1. rhombohedral ordered Sc0.5Al0.5N (R-3m, #166): HSE06 computed energy gap 1.90 eV
2. Ba10Tb6O15I8 (Pmmm): r2SCAN+rVV10 E_f -3.02 eV/atom
3. AgMnCl3 (C2/m): r2SCAN+U+rVV10 net magnetization 0.00 μB per atom
4. orthorhombic Na(HF)2F·H2O (C2221, #20): HSE06 computed energy gap 7.99 eV
5. cubic intermetallic Ti2FeCo (Fm-3m, #225): r²SCAN atomic volume 13.2 Å³ per atom
6. tetragonal LiGdPd2S4 (lithium gadolinium palladium sulfide) (P42/mmc, #131): r²SCAN atomic volume 19.0 Å³ per atom
7. tetragonal Sr2LuNbO6 (strontium lutetium niobium oxide) (I4/m, #87): GW (G0W0 from r2SCAN) computed energy gap 5.23 eV
8. hexagonal intermetallic CeNi5 (P6/mmm, #191): PBEsol log₁₀(T_K/K) 4.0, probability of the Ce 4f⁰ configuration (Kondo model) 45 %, 4f hybridization strength averaged over the 3 eV below the Fermi level 273 meV
9. cubic Ra2LuSbO6 (Fm-3m, #225): r²SCAN atomic volume 15.1 Å³ per atom
10. monoclinic ordered Sr1.5Ca0.5Cu (Pm, #6): r²SCAN computed energy gap 0.00 eV
11. tetragonal Sr2FeTiO6 (strontium iron titanium oxide) (P4/mmm, #123): r2SCAN+U atomic volume 11.7 Å³ per atom
12. orthorhombic Rb2MnF5 (rubidium manganese fluoride) (Cmc21, #36): r2SCAN+U+rVV10 E_f -2.97 eV/atom
13. orthorhombic Ta3BN (Cmcm, #63): r2SCAN+rVV10 ρ 15.14 g/cc, energy above the convex hull of competing phases 46 meV atom⁻¹, E_coh 8.19 eV/atom, electronic density of states at the Fermi level N(E_F) 0.31 per eV per atom
14. CeMg5As4 (C2/m): PBE computed energy gap 0.00 eV
15. tetragonal Fe2As (iron arsenide) (P4/nmm, #129): r2SCAN+rVV10 ρ 7.49 g/cc, E_coh 4.35 eV/atom, electronic density of states at the Fermi level N(E_F) 0.444 per eV per atom
16. orthorhombic KNiCoF6 (potassium nickel cobalt fluoride) (Pmmm, #47): r2SCAN+U computed min. direct gap 1.51 eV
17. trigonal ordered Rb1.5Li0.5BeF4 (P-3m1, #164): r²SCAN net magnetization 0.00 μB per atom
18. orthorhombic LiN (lithium nitride) (Amm2, #38), nonmagnetic calculation: r²SCAN atomic volume 9.0 Å³ per atom
19. monoclinic Na3Cd2IrO6 (sodium cadmium iridium oxide) (C2/m, #12): HSE06 computed energy gap 1.22 eV
20. cubic KNb3O8 (potassium niobium oxide) (Pm-3m, #221): r²SCAN ρ 5.79 g/cc, E_coh 5.88 eV/atom
21. triclinic LiOH·2H2O (P1, #1): r2SCAN+D4 E_f -1.25 eV/atom
22. orthorhombic CaMgGe (calcium magnesium germanide) (Pnma, #62): HSE06 computed min. direct gap 0.39 eV
23. Rb3Mn5O12 (P-1): r²SCAN E_f -1.95 eV/atom
24. orthorhombic HfMoGe (hafnium molybdenum germanide) (Pnma, #62), nonmagnetic calculation: r²SCAN bulk modulus B_0 188 GPa